DFT results

Calculations on hafnium germanate (space group I-4m2, tetragonal) with LDA yield a hole mass (harmonic mean over directions) of 3.462 m_e.

With r²SCAN, we obtain for magnesium pyrovanadate (space group P-1, triclinic) (+3% biaxial strain in (001), no Poisson relaxation) (remark: doubtful) a hole mass (harmonic mean over directions) of 3.405 m_e.

With r²SCAN, we obtain for Rb<sub>3</sub>SbO<sub>4</sub> (space group Imm2, orthorhombic) a hole mass (harmonic mean over directions) of 3.501 m_e.

With GLLB-SC, we obtain for NaNbWO<sub>6</sub> (space group P-42<sub>1</sub>m, tetragonal) (under biaxial strain of +0.5% in the (001) plane) a hole mass (harmonic mean over directions) of 4.989 m_e.

With mBJ, we obtain for aluminium vanadate (space group Cmcm, orthorhombic) (remark: doubtful) a hole mass (harmonic mean over directions) of 1.786 m_e.

With mBJ, we obtain for C<sub>10</sub>H<sub>14</sub>O<sub>4</sub>Pt (space group P-1, triclinic) (remark: doubtful) a hole mass (harmonic mean over directions) of 2.857 m_e.

With rev-vdW-DF2, we obtain for selenium dioxide (space group P2<sub>1</sub>2<sub>1</sub>2<sub>1</sub>, orthorhombic) (under an applied pressure of 1 GPa) (remark: doubtful) a hole mass (harmonic mean over directions) of 3.334 m_e.

Calculations on La<sub>4</sub>SiGeBr<sub>4</sub> (space group P2/m, monoclinic) (strained +1.2% in shear between [100] and [010]) with EV93 (remark: doubtful) yield a hole mass (harmonic mean over directions) of 1.008 m_e.

Calculations on Hg<sub>2</sub>Cd<sub>3</sub>S<sub>4</sub>Se (space group I-4m2, tetragonal) with LDA (remark: doubtful: the gap is so narrow that the bands may be inverted) yield a hole mass (harmonic mean over directions) of 0.090 m_e.

With r²SCAN, we obtain for KGaGeO<sub>4</sub> (space group I-4, tetragonal) (-2% axial strain in the [110] direction) (remark: doubtful) a hole mass (harmonic mean over directions) of 4.251 m_e.

With PBEsol, we obtain for Hg2Zn5S5Se2 (space group R3m) (+0.8% biaxial strain in the (0001) plane) a hole mass (harmonic mean over directions) of 0.278 m_e, an energy relative to the unstrained cell of 0.969 meV/atom and a mean in-plane stress, positive in tension of 0.938 GPa.

With HSE06, we obtain for zinc metagermanate ilmenite (strained +1.5% in shear between [0001] and [1-100]) (remark: doubtful) a hole mass (harmonic mean over directions) of 2.185 m_e.

With OFR2, we obtain for Cs2CrF4 (space group I4/mmm) (remark: not the ground state; doubtful) a hole mass (harmonic mean over directions) of 3.573 m_e.

With rVV10, we obtain for C14H10N4 (space group P-1) (remark: doubtful) a hole mass (harmonic mean over directions) of 2.774 m_e.

Calculations on Cs<sub>2</sub>Rb<sub>2</sub>HgSb<sub>2</sub> (space group R-3m, rhombohedral) with PBEsol yield a hole mass (harmonic mean over directions) of 1.084 m_e.

Calculations on Sc<sub>3</sub>Ga<sub>2</sub>Al<sub>2</sub>N<sub>7</sub> (space group R3m, rhombohedral) (-1.2% axial strain in the [11-20] direction) with r²SCAN yield a hole mass (harmonic mean over directions) of 0.623 m_e, an energy relative to the unstrained cell of 1.789 meV/atom and a uniaxial stress, positive in tension of -4.864 GPa.